DFT results

formula	space group	case	theory	remark	result
initially bare monoclinic WO3(001), after adsorbing 3.7 HF per nm²	-	1.08 nm² cell	rev-vdW-DF2//r2SCAN+rVV10	-	change in vacuum level on surface modification, aligned to the potential in the slab interior 0.07 eV
monoclinic ZrO2	P2_1/c	W substituting for Zr (W_{Zr}), charge -1, spin 3/2, about C1 symmetry, nucleus: O with 2 Zr at 2.00 to 2.15 Å and 1 W at 2.03 Å, 2.03 Å from the atom with the most spin	HSE06 hybrid DFT	-	p contribution to the site's PAW-sphere spin magnetisation 0.012 electrons
monoclinic HfO2	-	H–W defect pair (H_{i}–W_{Hf}), total spin moment of 1 μB in the +2 charge state and 2 μB in the +1 charge state, with a metastable structure in the +1 charge state	DD-r2SCAN + one-dimensional multiphonon theory with HSE06 coupling	the pair isn't bound at some charges; from an extrapolated curve; other routes probably dominate; such values missed their lab check badly, and real capture can be far faster	direct MPE electron capture cross section at room temperature (initial charge +2) 1.2e-21 cm²
a (111) superlattice of perovskite SrZrO3 and BaZrO3	-	1 and 1 cation planes in turn, stress-free, space group Pmn21	r2SCAN+rVV10	not checked against measurements	effective coordination number (ECN) of barium 10.7; largest deviation of Ba from its ideal lattice site 0.03 Å; mean bond distance around Zr 2.099 Å; shortest Zr bond length 2.091 Å; effective coordination number (ECN) of zirconium 6; largest deviation of Zr from its ideal lattice site 0.02 Å
diamond cubic Si	-	Zn–Se defect pair (Zn_{Si}–Se_{Si}), charge +1, spin 1/2, about Cs symmetry, nucleus: Zn with 3 Si at 2.33 to 2.40 Å and 1 Se at 2.62 Å, part of the defect, 2.4 Å from the atom with the most spin	r2SCAN on HSE06 geometries	probably depends on the cell's size; the isotropic part lacks core polarization	isotropic hyperfine coupling constant of ⁶⁷Zn -13.1 MHz; ⁶⁷Zn dipolar hyperfine coupling T (A∥ = a_iso + 2T) 8.14 MHz
α-cristobalite SiO2 (101) with silanol number α_OH = 4.9 nm⁻² (single silanols)	-	O atom (in C4H10InO3; bonded to O and C) of the adsorbed product of the step O-InEt2* + O3 → O-InEt(OOOEt)* (earlier: InEt3 binds at O-H and loses Et as C2H6), areal coverage of 0.61 per square nanometer	r2SCAN+rVV10	the product may have lower forms	length of the O–O bond 1.45 Å; oxygen–carbon bond length 1.45 Å; vertical distance above the highest heavy atom of the adsorbate-free surface 2.4 Å
amorphous Ir45Ta55 with one added Na atom	-	initially placed in the largest voids and relaxed, averaged over sites	r2SCAN meta-GGA	a learned potential made the glass	q_Bader(Na) at the lowest-barrier saddle point 0.72 e; Na Bader volume in the transition state for the lowest-barrier migration hop 6.9 Å³; magnetic moment of Na at the saddle point of the lowest-barrier hop 0 Bohr magnetons; Na nearest-neighbor distance in the transition state of the easiest hop 2.59 Å
TiCpCl3 adsorbed on Si/Ti-terminated C54-TiSi2(131) (axes a < b < c)	-	-	optB88-vdW//rev-vdW-DF2	the same calculation in rev-vdW-DF2 missed its lab check; some starts fell apart, so it may be short-lived	adsorption energy E_ads (negative = bound) -2.86 eV; formation energy w.r.t. Ti(s) + CH4(g) + HCl(g) + H2(g) -1.96 eV